| Formula | Space group | Case | Functional | Remark | Surface energy [J/m²] | measured |
|---|---|---|---|---|---|---|
| (110)-oriented AlSn7O16 surface | Immm, orthorhombic | - | r²SCAN | - | 1.32 | - |
| Ca3Ni4Ga4 | I-43m | (211) surface, no spin | r²SCAN | - | 1.25 | - |
| TaNb3 | Fm-3m | (111) surface | r²SCAN | - | 2.59 | - |
| (021)-oriented SrCaMgP2 surface | Cmc2_1, orthorhombic | - | r²SCAN | may be polar | 0.91 | - |
| A15 W3Si | Pm-3n | (210) surface | r²SCAN | - | 2.94 | - |
| (110)-oriented Ca2InPN4 surface | Pmn2_1, orthorhombic | - | r²SCAN | - | 0.80 | - |
| CuAuAl2O4 | P-6m2 | (10-10) surface | r²SCAN | - | 1.10 | - |
| (10-11)-oriented α-elemental magnesium surface | - | - | r2SCAN+rVV10 | - | 0.80 | Mg (P63/mmc): mean surface energy = 0.79 J/m² |